First-principles data

interstitial B at the coincidence interface of Pnma NiSi(010) with Ta-terminated WC-type TaN(0001), preferred interstitial site, one solute in every 1.42 nm², 5:19 surface cells coincident, 7.4° twist, TaN lattice strained by 3.5% and -3% by r2SCAN meta-GGA (remark: not checked against measurements; an idealized interface, with no sites tried inside the TaN) → E_segr vs interstitial solute in bulk NiSi (<0 = bound) -2.16 eV